compound & space group & case & method & quadrupole coupling constant C$_Q$(²⁷Al) [MHz] & N↑ − N↓ in the atom's Voronoi cell [electrons] \\
\hline
alpha-Al2O3 & R-3c & Hf on Al's site next to interstitial H, charge -1, spin 1/2, about C1 symmetry, nucleus: Al with 6 O at 1.83 to 2.00 Å, 2.89 Å from the atom with the most spin & r2SCAN on HSE06 geometries & -4.59 & 0.006 \\
wurtzite AlN & - & complex formed by Sc on the Al site and C on the N site, charge 0, spin 1/2, about C3v symmetry, nucleus: Al with 3 N at 1.88 to 1.90 Å and 1 C at 1.95 Å, 1.95 Å from the atom with the most spin, mean of 3 alike & PBEsol on HSE06 geometries & 3.18 & 0.009 \\